- bare silicon (001) wafer surface, 2×1 reconstructed, reaction H2Se(g) → SeH* + H* (dissociative adsorption) at the two atoms of one dimer (bare Si and bare Si), lateral cell area of 2.36 nm²: r2SCAN+rVV10 r(Se-Si), bond formed, in the product geometry 2.30 Å, r(H-Si), bond formed, in the product geometry 1.49 Å